Formula, Space group, Theory, Remark, Result
Pd2Au3In2Sb3, P2/m, PBEsol, -, volumetric mass density 11.05 g/cm^3; nearest-neighbor distance averaged over all atoms 2.777 Å; lattice constant a 6.309 Å; unit-cell parameter b 3.299 Å; lattice constant c 10.29 Å; interaxial angle β in the conventional cell 101.1 degrees
rhombohedral MnGeSe3, "R3, #146", PBE, not the ground state, volumetric mass density 5.570 g/cm^3; nearest-neighbor distance averaged over all atoms 2.533 Å; lattice constant a 6.568 Å; lattice constant c 17.45 Å; avg. NN distance at the Se site (4 neighbors) 2.613 Å
MgZnGeSe4, C2/m, PBE, -, volumetric mass density 4.644 g/cm^3; nearest-neighbor distance averaged over all atoms 2.479 Å; lattice constant a 13.36 Å; unit-cell parameter b 7.451 Å; lattice constant c 6.974 Å; interaxial angle β in the conventional cell 99.97 degrees
cubic CsMgF3, "Pm-3m, #221", r²SCAN, -, volumetric mass density 4.823 g/cm^3; nearest-neighbor distance averaged over all atoms 2.271 Å; lattice constant a 4.194 Å; avg. NN distance at the Cs site (12 neighbors) 2.965 Å